DFT results

scheelite LuNbO4, +2.4% biaxial strain in the (001) plane, other dimensions held by HSE06 -> theoretical minimum direct band gap 5.520 eV, mean in-plane stress (negative in compression) 8.449 GPa
6H-ZnS (space group P63mc), +2% biaxial strain in the (10-10) plane by PBEsol0 -> theoretical minimum direct band gap 3.616 eV [measured: unstrained ZnS (6H, P63mc): band gap 3.84 eV]
C12H8O4S4 (space group C2221), -2.4% biaxial strain in the (001) plane by BLYP+D3 -> theoretical minimum direct band gap 1.485 eV
Mg4Sn3Se5Te2 (space group R3m) by HSE06 -> theoretical minimum direct band gap 0.957 eV
BaGeAs2O8 (space group C2/m), +0.8% biaxial strain in the (001) plane by HSE06 -> theoretical minimum direct band gap 5.008 eV, median optical transition energy 12.18 eV
CuInSnTeSe3 (space group P1), +1.2% uniaxial strain along [010] by HSE06 -> theoretical minimum direct band gap 1.256 eV, energy difference ΔE with respect to the unstrained lattice 0.326 meV atom⁻¹, uniaxial tensile stress (negative in compression) 0.330 GPa
S (space group C2/c) by M05 -> theoretical minimum direct band gap 3.684 eV
Cu3AuS2 (space group R32), +4.5% uniaxial strain along [0001], other dimensions held by evGW0@PBEsol -> theoretical minimum direct band gap 1.867 eV
HgI (space group I4/mmm), at 2 GPa by PBEsol+D3(BJ) -> theoretical minimum direct band gap 1.801 eV
GaAl4As2Sb3 (space group I-4m2), -0.5% biaxial strain in the (001) plane by DD-PBE0 -> theoretical minimum direct band gap 1.417 eV
SrLaGaO4 (space group I4mm), on the lattice of SrLaAlO4 by r²SCAN -> theoretical minimum direct band gap 3.946 eV
C31H27NO (space group P1), +1.2% biaxial strain in the (100) plane by r2SCAN+D3(BJ) -> theoretical minimum direct band gap 2.187 eV
SnSi2O6 (space group C222) by mBJ -> theoretical minimum direct band gap 5.785 eV
Ba2TlPCl2 (space group P-6m2), +1.5% biaxial strain in the (0001) plane by LDA -> theoretical minimum direct band gap 0.444 eV
Sr3Sn2GeF18 (space group R32) by HSE06 -> theoretical minimum direct band gap 7.968 eV, median optical transition energy 16.62 eV
B4 MgSe by GLLB-SC -> theoretical minimum direct band gap 4.992 eV [measured: MgSe (zincblende, F-43m): band gap 4.0 eV]
AuCl3 (space group P21/c), +1.5% biaxial strain in the (001) plane by HSE06+D3(BJ) -> theoretical minimum direct band gap 2.544 eV, median optical transition energy 6.055 eV
Be2SbN3 (space group Cmc21) by HSE06 -> theoretical minimum direct band gap 3.234 eV
C10H4N2S2 (space group P-1), at 4 GPa by GLLB-SC -> theoretical minimum direct band gap 2.452 eV
Sc2Al3BN6 (space group R3), on the lattice of Ga2Al3BN6 by HSE12s -> theoretical minimum direct band gap 5.004 eV
CsRbK4Br6 (space group C2/m) by HSE12 -> theoretical minimum direct band gap 5.798 eV
C2N4O4S3 (space group C2/c), -3% biaxial strain in the (001) plane, other dimensions held by HSE06+D3 -> theoretical minimum direct band gap 2.697 eV, energy difference ΔE with respect to the unstrained lattice 3.548 meV atom⁻¹, mean in-plane stress (negative in compression) -0.931 GPa
Ga4Al2N5P (space group Cm), at 6 GPa by LDA (remark: doubtful: the gap is so narrow that the bands may be crossed or inverted) -> theoretical minimum direct band gap 0.164 eV
C30H36Br2N2O4 (space group P-1), at 0.5 GPa by r2SCAN+D3(BJ) -> theoretical minimum direct band gap 1.995 eV